DFT (r2SCAN) predicts that a neutral vacant nitrogen site in tetragonal Ca2Eu2In2N [I41/amd, #141] (N-rich regime) has an E_f of 3.01 eV.
hybrid DFT (HSE06) predicts that Ca2InTaO6 [P21/c] has an atomic volume of 12.5 Å3/atom.
DFT (r2SCAN) predicts that orthorhombic RbBi3O4I2 [Amm2, #38] has an atomic volume of 23.9 Å3/atom.
hybrid DFT (HSE06) predicts that monoclinic InTaO4 [C2/m, #12] has a theoretical direct band gap of 5.73 eV and a theoretical Eg (with SOC) of 5.18 eV.
DFT (r2SCAN) predicts that a (001)-oriented surface of orthorhombic CaIrGe2 [Immm, #71] has an E_surf of 0.99 J/m^2.
DFT-PBEsol gives orthorhombic La3Ni3Zn [Cmcm, #63] a ρ of 7.74 g/cm^3, a signed distance to the hull of all other phases (positive above) of -2 meV atom⁻¹ and a density of states at the Fermi energy of 0.82 per eV per atom.
r²SCAN+rVV10 gives orthorhombic SrGa2Te2Se2 [Cccm, #66] a total magnetic moment per atom of 0.00 μB/atom.
DFT (r2SCAN) gives a (010)-oriented surface of monoclinic MgTeO4 [P21/c, #14] an E_surf of 1.20 J/m^2.